First-principles data

Calculations on Si-doped wurtzite AlN with Si on 18.8% of cation sites and charge-compensating vacancies on 6.25% of cation sites (stress-free, one quasi-random Al36Si9N48 cell) with r2SCAN+rVV10 yield an average Born dynamical charge of Al transverse to the c axis of 2.57 e, a mean Z*_zz of Al (z ∥ c) of 2.74 e, an average Born dynamical charge of Si transverse to the c axis of 3.07 e, a mean Z*_zz of Si (z ∥ c) of 3.14 e, an average Born dynamical charge of N transverse to the c axis of -2.50 e and a mean Z*_zz of N (z ∥ c) of -2.64 e.
With r2SCAN+rVV10, we obtain for the tetragonal (P42/nmc) phase of HfO2 doped with Al on 6.25% of cation sites, with 1.56% of the O sites vacant for charge compensation (clamped to the polar phase's (001) plane at 0% biaxial strain, in its own lowest orientation, one quasi-random Hf30Al2O63 cell) (remark: the tetragonal cell is distorted, and is tetragonal only on average) an average dynamical charge of Al, Born (transverse) of 3.08 e, an average dynamical charge of Hf, Born (transverse) of 5.17 e and an average dynamical charge of O, Born (transverse) of -2.56 e.
With r2SCAN+rVV10, we obtain for wurtzite AlN co-doped with Sr (8.33% of cation sites) and Ge (8.33% of cation sites) (stress-free, one quasi-random Al40Sr4Ge4N48 cell) an average Born dynamical charge of Al transverse to the c axis of 2.56 e, a mean Z*_zz of Al (z ∥ c) of 2.70 e, an average Born dynamical charge of Sr transverse to the c axis of 2.30 e, a mean Z*_zz of Sr (z ∥ c) of 2.35 e, an average Born dynamical charge of Ge transverse to the c axis of 3.05 e and a mean Z*_zz of Ge (z ∥ c) of 3.37 e.
Calculations on tetragonal (P42/nmc) HfO2 with Al on 12.5% of the cation sites and compensating vacancies on 3.12% of the O sites, with the dopants filling adjacent cation planes in turn, normal to the polar phase's a axis (stress-free, Hf28Al4O62 cell) with r2SCAN+rVV10 (remark: the tetragonal cell is distorted, and is tetragonal only on average; the cell is held, and may deform if free) yield an average dynamical charge of Al, Born (transverse) of 3.22 e, an average dynamical charge of Hf, Born (transverse) of 5.11 e and an average dynamical charge of O, Born (transverse) of -2.52 e.